First-principles data

Calculations on Fe_Cu in CuSe2O5 (P-1) (1 out of 4) with rev-vdW-DF2 (remark: doubtful: the moment doesn't fit the electron count, so bands are partly filled on this k-mesh) yield a net spin moment of the cell of 3.875 μB and a largest spin moment on one atom of 3.780 μB.